First-principles data

Formula & Symmetry & System & Theory & Remark & Result \\
\hline
Hf$_6$Co$_4$Cu$_5$Au & #38 & at 16 GPa & r2SCAN meta-GGA & - & DOS near E$_F$ (about ±0.4 eV) 0.660 states/eV per atom \\
MgRuAl & Amm2 & on the lattice of MgRuGa & r2SCAN meta-GGA & - & DOS near E$_F$ (about ±0.2 eV) 0.337 states/eV per atom \\
MgZrIrAl & #216 & - & DFT-LDA & without LO-TO splitting & highest-frequency Γ mode without LO–TO splitting 346 1/cm \\
In$_3$Ga$_3$P$_2$As$_4$ & #156 & +1.6% biaxial strain in the (11-20) plane & HSE06 hybrid DFT & - & calculated direct gap E$_g$,dir 0.577 eV \\
HgGaBr$_4$ & #2 & +3% biaxial strain in the (001) plane & HSE06+D3 & - & calculated direct gap E$_g$,dir 3.539 eV; strain-induced change in total energy 1.652 meV/atom; ⟨σ$_∥$⟩ (tension positive) 0.328 GPa \\
LaY$_2$In$_3$Se$_6$ & #15 & - & DFT (PBEsol) & - & directionally averaged hole effective mass (harmonic mean) 0.214 m₀; energy relative to the C2/m ordering with 67% unlike pairs 0.116 meV/atom \\
LaFeO$_3$ & #74 & +0.8% biaxial strain in the (001) plane & r2SCAN meta-GGA & - & first-shell La bond distance (max.) 3.215 angstrom; strain along the (001) plane normal -0.526 % \\
WMoRu$_5$Ag & #38 & +1.6% biaxial strain in the (001) plane & r2SCAN meta-GGA & doubtful: the average over energy may be far from the value at the Fermi level itself, and can even change the other way & DOS near E$_F$ (about ±0.2 eV) 0.747 states/eV per atom \\